At the LC-ωPBE level, thortveitite-type Zn₂P₂O₇ shows a computed minimum vertical band gap of 12.30 eV and a median ħω of optical transitions of 20.41 eV.